r²SCAN gives a substitutional indium impurity at the tantalum site in LiNbO3-type lithium metatantalate a distance from the In atom to its nearest neighbour, O (charge +2) of 2.02 Å, a displacement of the In atom from the lattice site (charge +2) of 0.16 Å, a distance from the In atom to its nearest neighbour, O (charge -1) of 2.08 Å, a displacement of the In atom from the lattice site (charge -1) of 0.07 Å, a distance from the In atom to its nearest neighbour, O (charge -2) of 2.07 Å and a displacement of the In atom from the lattice site (charge -2) of 0.01 Å.

r²SCAN gives a substitutional indium impurity at the barium site in tetragonal barium metatitanate (remark: the perfect host is probably unstable at 0 K) a distance from the In atom to its nearest neighbour, O (charge +1) of 2.18 Å, a displacement of the In atom from the lattice site (charge +1) of 0.76 Å, a distance from the In atom to its nearest neighbour, O (charge 0) of 2.29 Å and a displacement of the In atom from the lattice site (charge 0) of 0.60 Å.

DD-RSH-CAM gives a substitutional indium impurity at the yttrium site in YAG (yttrium aluminium garnet) (space group Ia-3d, no. 230) (remark: this charge state isn't settled) a distance from the In atom to its nearest neighbour, O (charge -2) of 2.55 Å and a displacement of the In atom from the lattice site (charge -2) of 0.00 Å.